Calculated properties

Si(110), with one H on each top Si atom, etch step (*Si)(*SiH)2SiF + HF(g) + NH3(g) → (*Si)(*SiH)SiF2 + *SiH2 + NH3(g) (HF breaking the Si-Si chain bond, with NH3 as the proton's relay), 1.25 nm² cell | HSE06-D3(BJ)//r2SCAN+rVV10 with a ωB97M-V cluster correction (remark: r2SCAN+rVV10 missed its lab check on barriers) | E(TS) − E(adsorbed reactants): 1.49 eV | E(TS) − E(separated reactants): 0.60 eV | reverse barrier height measured from the adsorbed product state: 1.28 eV
amorphous SiO2 surface with an OH density of 4.1 nm⁻², reaction O-SiHCl2* + H2O → O-SiHCl(OH)* + HCl (co-reactant's ligand exchange; following O-H* + SiHCl3 → O-SiHCl2* + HCl; the grafted Si is bonded to one O of the surface), surface cell area 1.45 nm² | ωB97M-V//r2SCAN+rVV10 (remark: r2SCAN+rVV10 missed its lab check on barriers; one patch of a glass that a learned potential made) | surface reaction barrier from the adsorbed reactant, E_act: 0.60 eV | apparent activation energy (TS relative to the separated reactants): 0.08 eV | activation energy of the reverse reaction starting from the adsorbed products: 0.64 eV | overall energy barrier including desorption (largest rise from any state to a later one): 0.68 eV